Simulation summary

InGaZnO4 with an amorphous structure, In atom (bonded to 7 O; to 6 O without the defect; 3.08 Å from the defect) at interstitial H (charge -1; as a hydroxyl; nearest metals In at 2.4 Å, Zn at 2.5 Å, Ga at 2.6 Å, Zn at 2.9 Å and In at 3.0 Å); HSE06 on r2SCAN geometries (remark: such values missed their lab check, which had only other elements; a learned potential made the glass; the structure isn't a minimum in HSE06; it may ionize in a larger cell; metals trap two of the electrons, and in HSE06 such forms are almost never as stable as charge +1; the sign means little, as η is near 1); ¹¹⁵In C_Q: 312 MHz